Simulation summary

rev-vdW-DF2//r²SCAN+rVV10 predicts that a neutral Y atom on Al's site in clean AlN(10-10) surface (1.23 nm² simulation cell) (remark: r2SCAN+rVV10 missed its lab check; includes a rearrangement of the surface) has a segregation energy from the 6th to the 3rd atomic layer, negative if favorable of -0.48 eV.